- Os2TiGe (Fm-3m): r²SCAN volume 14 Å³/atom
- Th5Mn2Fe4Si6 (I4mm): r²SCAN volume 19 Å³/atom